| formula | space group | case | method | substitutional energy [eV] |
|---|---|---|---|---|
| La2 N2 Zn1 | #139 | C_N, substituted fraction x = 1/10 | r2SCAN | 2.22 |
| Ca1 Fe1 Ge2 Ir1 | #119 | Cu_Fe, substituted fraction x = 1/5 | PBEsol | -0.10 |